* ZrCoPt₂ (P4/mmm, no. 123), neutral cobalt vacancy (VCo), 32-atom cell: DFT-PBEsol density of states within about 0.4 eV of the Fermi energy 0.586 states/eV per atom, spin polarization near EF -49.60 %, net spin magnetic moment per cell 5.148 Bohr magnetons, maximum atom-resolved spin moment 0.857 Bohr magnetons
* Nb₁₄ZnSn (P4/mmm, no. 123), neutral niobium vacancy (VNb) (site 1 of 5), 32-atom cell: r²SCAN+D3(BJ)-ATM density of states within about 0.4 eV of the Fermi energy 0.973 states/eV per atom
* Ti₆PtSn (Pm-3, no. 200), zinc incorporated on the platinum sublattice (ZnPt), 1 in 4: DFT-HSE06 density of states within about 0.4 eV of the Fermi energy 0.656 states/eV per atom
* Ru₃Co₅ (Cmm2, no. 35), neutral cobalt vacancy (VCo) (next to 6 Co and 6 Ru), 32-atom cell: r²SCAN+rVV10 density of states within about 0.4 eV of the Fermi energy 1.092 states/eV per atom, spin polarization near EF -15.78 %, net spin magnetic moment per cell 34.53 Bohr magnetons, maximum atom-resolved spin moment 1.964 Bohr magnetons